Calculated properties

- V3Cu2 (I4/mmm): PET-MAD-S 1.6 (machine-learned potential) C44 65.51 GPa, ν (Hill average) 0.343, isotropic aggregate V_P 5.705 km/s, polycrystalline transverse sound velocity 2.790 km/s, Debye temperature (elastic) 401.6 K